First-principles data

crystal & case & method & remark & average reaction energy per molecule [eV] & reaction energy for re-adsorption of the most weakly bound molecule [eV] \\
\hline
bare Ru(0001) slab & full inhibitor layer of phenylphosphonic acid (bound by PhPO3H2 → PC6H6O3* + ½ H2), 1.9 molecules per nm² in a 1.57 nm² surface cell & r²SCAN+rVV10 & this method missed its lab check on layers' densities and losses & -4.46 & -4.40 \\
amorphous Al$_{2}$O$_{3}$ with 7.2×10¹⁴ OH/cm² & full inhibitor layer of octylphosphonic acid (bound by OctPO3H2 → OctPO3H2*), 4.5 molecules per nm² in a 1.11 nm² surface cell & optB88-vdW//r²SCAN+rVV10 & r2SCAN+rVV10 missed its lab check on layers' densities and losses; one patch of a glass that a learned potential made; some protons have moved; the slab has a lower form & -2.50 & -2.42 \\
amorphous SiO$_{2}$ with 4.1×10¹⁴ OH/cm² & full inhibitor layer of benzoic acid (bound by PhCOOH + OH* → C7H5O2* + H2O), 3.4 molecules per nm² in a 1.45 nm² surface cell & ωB97M-V//r²SCAN+rVV10 & r2SCAN+rVV10 missed its lab check on layers' densities and losses; one patch of a glass that a learned potential made; the slab has a lower form & -0.15 & -0.03 \\
bare W(110) & full inhibitor layer of (diethylamino)trimethylsilane (bound by SiMe3(NEt2) → SiC7H18N* + ½ H2), 1.48 nm² cell, 2.0 molecules per nm² & RPBE//r²SCAN+rVV10 & r2SCAN+rVV10 missed its lab check on layers' densities and losses & 1.24 & 1.50 \\
bare TiN(100) & full inhibitor layer of methoxytrimethylsilane (bound by SiMe3(OMe) → SiC4H11O* + ½ H2), 1.78 nm² cell, 2.2 molecules per nm² & optB88-vdW//r²SCAN+rVV10 & r2SCAN+rVV10 missed its lab check on layers' densities and losses; its electronic state is in doubt; this layer may not form & -0.94 & -1.09 \\
bare Mo(110) & full inhibitor layer of p-toluidine (bound by toluidine → C7H8N* + ½ H2), 1.54 nm² cell, 2.0 molecules per nm² & r²SCAN+rVV10 & this method missed its lab check on layers' densities and losses & -3.17 & -2.45 \\